First-principles data

compound	symmetry	system	method	remark	result
GaAlNAs	P3m1	-	GGA-PBEsol	-	electronic DOS in a window of about ±0.4 eV centered on the Fermi energy 0.094 states/eV per atom
tetragonal Al₃Zr	-	neutral zirconium-site vacancy, 32-site supercell	r2SCAN meta-GGA	-	electronic DOS in a window of about ±0.4 eV centered on the Fermi energy 0.282 states/eV per atom
AgMg₂	I4/mmm, No. 139	-	r2SCAN meta-GGA	doubtful	electronic DOS in a window of about ±0.4 eV centered on the Fermi energy 0.198 states/eV per atom
Pd	-	substitutional gold impurity, substitution level 1/27	GGA-PBEsol	doubtful	electronic DOS in a window of about ±0.4 eV centered on the Fermi energy 1.598 states/eV per atom
RhRu₉	P6̄m2, No. 187	-	LAK	-	electronic DOS in a window of about ±0.4 eV centered on the Fermi energy 0.843 states/eV per atom
güggenite (Cu₂MgO₃)	-	iron dopant on a copper site, 12.5% Fe-doped	GGA-PBEsol	-	electronic DOS in a window of about ±0.4 eV centered on the Fermi energy 0.405 states/eV per atom; spin polarization near EF -21.67 %; cell spin magnetic moment 3.193 μB; maximum atom-resolved spin moment 2.703 μB
Al₂AgPd₄Li	R3̄m, No. 166	nickel dopant on a silver site, substitution level 1/4	GGA-PBE	-	electronic DOS in a window of about ±0.4 eV centered on the Fermi energy 0.422 states/eV per atom
NbWS4	P-6m2	-	PBE+D3(BJ)	doubtful	electronic DOS in a window of about ±0.4 eV centered on the Fermi energy 0.359 states/eV per atom
ZrTi4N5	C2/m	-	GGA-PBE	-	electronic DOS in a window of about ±0.4 eV centered on the Fermi energy 0.416 states/eV per atom
Si₂CGe	P1, No. 1	-	PW91	-	electronic DOS in a window of about ±0.4 eV centered on the Fermi energy 0.171 states/eV per atom
ZnRu₂Ge	P4/mmm, No. 123	-	GGA-PBEsol	-	electronic DOS in a window of about ±0.4 eV centered on the Fermi energy 0.884 states/eV per atom
HfSrSb₂	R3̄m, No. 166	-	r2SCAN meta-GGA	-	electronic DOS in a window of about ±0.4 eV centered on the Fermi energy 0.201 states/eV per atom
AlVRe2	F-43m	-	MS2	-	electronic DOS in a window of about ±0.4 eV centered on the Fermi energy 0.887 states/eV per atom; enthalpy of mixing ΔH_mix from the Fm3̄m end members AlRe₃ and AlV₃ -77.74 meV atom⁻¹
tetragonal YC₂	I4/mmm, No. 139	neutral yttrium-site vacancy, 24-site supercell	r2SCAN meta-GGA	-	electronic DOS in a window of about ±0.4 eV centered on the Fermi energy 0.207 states/eV per atom
WNbS₂Se₂	P6̄m2, No. 187	antimony dopant on a sulfur site, substitution level 1/8	r²SCAN+D3(BJ)	-	electronic DOS in a window of about ±0.4 eV centered on the Fermi energy 0.377 states/eV per atom
WMoSi4	Cmme	-	rSCAN	-	electronic DOS in a window of about ±0.4 eV centered on the Fermi energy 0.100 states/eV per atom